Calculated properties

Nb4N3 (niobium nitride) (I4/mmm), one F atom captured by the Nb monovacancy, the lowest of the inequivalent Nb sites, F next to 5 Nb and 12 N by r2SCAN meta-GGA (remark: not checked against measurements; the lowest interstitial has a host atom off its site, which may take a high barrier to reach) -> Eb of interstitial F to the vacancy (no ZPE, Eb > 0 for attraction) 2.09 eV, ZPE-corrected binding energy of interstitial fluorine to the vacancy (positive for attraction) 2.09 eV
Au (Fm-3m), F trapped at a vacancy, F next to 12 Au by r²SCAN+rVV10 on rescaled r²SCAN geometries (remark: not checked against measurements) -> Eb of interstitial F to the vacancy (no ZPE, Eb > 0 for attraction) 1.56 eV